According to DFT (r2SCAN), Li2TlAsI6 in R-3 (+1% uniaxial strain along [0001]) has a mean lateral strain ε_lat of -0.166 %.
According to hybrid DFT (HSE06), Pb₄SnTe₅ in R-3m, No. 166 (-1% (0001) biaxial strain) has a calculated energy band gap of 0.82 eV. Experimentally, Pb0.8Sn0.2Te (alloy, Fm-3m) has a band gap of 0.21 eV (300 K, p-type, near-surface region, from extrapolation of capacitance curve, electrolyte capacitance-voltage).